First-principles data

r2SCAN+rVV10 gives an unsupported 8-cation-layer ZrO2 (010) slab cleaved from the centrosymmetric orthorhombic Pbcn phase (pristine surface, indexed using lattice parameters 5.0, 5.6 and 5.2 Å) (remark: not checked against measurements; the Pbcn crystal isn't quite a minimum; it may have no barrier to the lower form; only metastable) a CN_eff (cation layer 3 from the surface, two-face average) of 5.8 and a CN_eff (cation layer 4 from the surface, two-face average) of 5.8.